Simulation summary

Crystal, Space group, Theory, Remark, Energy of mixing from Cu3Al and Ni3Al in the Fm-3m structure [meV/atom]
Cu5NiAl2, #224, LDA, doubtful: it includes the strain energy of another functional's geometry, -20.03